monoclinic Eu2Mo3O12 [C2/c, No. 15] / HSE / calculated E_g 3.1 eV
hexagonal Mg4RuPtGe2 [P-6m2, No. 187] / HSE / calculated E_g 0.0 eV
orthorhombic Gd2YIrAu2In3 [Amm2, No. 38] / r²SCAN / calculated E_g 0.0 eV
monoclinic KLiInAs2 [C2/m, No. 12] / HSE / calculated E_g 0.6 eV
orthorhombic Nb4Mo3Fe [Pmmm, No. 47] / r²SCAN / calculated E_g 0.0 eV
NdErO2(CN2) [P3m1] / HSE (remark: 4f levels left out) / calculated E_g 5.1 eV
hexagonal Ba7Br2Cl12 [P-6, No. 174] / HSE / calculated E_g 5.9 eV
hexagonal Cs3AuF8 [P6_3mc, No. 186] / r²SCAN / calculated E_g 0.3 eV